revPBE gives NbSiCSn in Cm (at 0.5 GPa) a density of states within about 0.4 eV of the Fermi energy of 0.452 states/eV per atom.

RPBE gives LiO₄V₂ in Fd3̄m a density of states within about 0.4 eV of the Fermi energy of 0.580 states/eV per atom, a spin polarization P close to the Fermi level of 79.88 % and a highest spin magnetic moment among all atomic sites of 1.327 Bohr magnetons.

PBE predicts that CMn₃ in Pnma has a density of states within about 0.4 eV of the Fermi energy of 1.082 states/eV per atom.

PBEsol predicts that Ag2CuO3 in C2/c has a density of states within about 0.4 eV of the Fermi energy of 0.493 states/eV per atom.